With rev-vdW-DF2, we obtain for neutral V_{Ir} (12-fold site) in hexagonal Laves phase MgIr₂ (36-atom simulation cell, Ir-rich chemical potentials) (remark: doubtful: it includes the strain energy of another functional's geometry) a defect formation energy of 1.02 eV.

Calculations on Sb substituting for Mg in MgLaNO (space group Pca21) (1 in 8) with GGA-PBEsol (remark: doubtful) yield a cell spin magnetic moment of 0.329 Bohr magnetons and a highest spin magnetic moment among all atomic sites of 0.018 Bohr magnetons.